Simulation summary

Ge1 Ti3 (space group Pm-3n)
functional: PBEsol
enthalpy of formation: -0.5 eV atom⁻¹

ordered NaCuBr0.5Cl0.5I (space group P3m1), 2 + 2 superlattice
functional: PBEsol
enthalpy of formation: -0.9 eV atom⁻¹

Ag5 Au5 Pt2 (space group Pmmm), 1 + 1 superlattice
functional: rSCAN
remark: doubtful: it includes the strain energy of another functional's geometry
enthalpy of formation: -0.1 eV atom⁻¹

Pd2 Te1 (space group P6_3/mmc)
functional: r2SCAN+rVV10
enthalpy of formation: -0.2 eV atom⁻¹

Al3 Co1 Mo1 Rh1 (space group P4/mmm), 1 + 1 superlattice
functional: r²SCAN
enthalpy of formation: -0.6 eV atom⁻¹

ordered Cs2.5K0.5Sb0.5As0.5 (space group P-6m2), 1 + 1 superlattice
functional: LDA
remark: doubtful: it includes the strain energy of another functional's geometry
enthalpy of formation: -0.5 eV atom⁻¹

ordered Cs0.5Rb0.5BrCl2 (space group R-3m), 1 + 1 superlattice
functional: HSE06
enthalpy of formation: -1.1 eV atom⁻¹

Eu2Zn4Si3Ge (space group Amm2)
functional: HSE06
enthalpy of formation: -0.4 eV atom⁻¹

YSiGe (space group I-4m2), 1 + 1 superlattice
functional: r²SCAN
enthalpy of formation: -0.6 eV atom⁻¹

F1 Mg1 P1 Sr1 (space group P4/nmm)
functional: r²SCAN
enthalpy of formation: -2.3 eV atom⁻¹

ordered V2CSn0.5Ge0.5 (space group P-3m1), 2 + 2 superlattice
functional: PBEsol
enthalpy of formation: -0.5 eV atom⁻¹

Mo1 Ru1 Si1 (space group P-6m2)
functional: HSE06
remark: doubtful: it includes the strain energy of another functional's geometry
enthalpy of formation: -0.4 eV atom⁻¹

N2 Sc1 Y1 (space group P4/mmm), 1 + 1 superlattice
functional: WC
enthalpy of formation: -1.9 eV atom⁻¹

Au1 Cu1 Rh2 Ta2 (space group P4mm), 2 + 2 superlattice
functional: r²SCAN
enthalpy of formation: -0.3 eV atom⁻¹

Co8 Pt1 Rh1 (space group P2_1/m), 2 + 2 superlattice
functional: MACE-MPA-0 (machine-learned potential)
enthalpy of formation: 0.0 eV atom⁻¹

La1 N2 W1 (space group P4/mmm)
functional: PBEsol
enthalpy of formation: -1.2 eV atom⁻¹

ZrPt2Ga (space group P63/mmc)
functional: PBEsol
enthalpy of formation: -1.0 eV atom⁻¹

Ag1 Al1 Br1 Ga1 S3 (space group Pm), 2 + 2 superlattice
functional: r²SCAN
enthalpy of formation: -0.9 eV atom⁻¹

Al1 Co4 Nb1 (space group F-43m), 1 + 1 superlattice
functional: PBEsol
enthalpy of formation: -0.3 eV atom⁻¹

Cr1 Fe1 Ge2 (space group Fm-3m)
functional: PBEsol
enthalpy of formation: 0.1 eV atom⁻¹

Ga2 S1 Se1 Te1 (space group Cc)
functional: r²SCAN
enthalpy of formation: -0.6 eV atom⁻¹

As2 Cd1 (space group I4_122)
functional: PET-MAD-S 1.6+D3(BJ) (machine-learned potential)
enthalpy of formation: -0.1 eV atom⁻¹
experimental value: formation enthalpy -17.6 kJ/mol (298.15 K)

Au1 La1 O2 (space group P2/c)
functional: SevenNet-0+D3(BJ) (machine-learned potential)
enthalpy of formation: -2.2 eV atom⁻¹

Cd5 Y1 (space group Cmmm)
functional: vdW-DF-cx
remark: doubtful: it includes the strain energy of another functional's geometry
enthalpy of formation: -0.2 eV atom⁻¹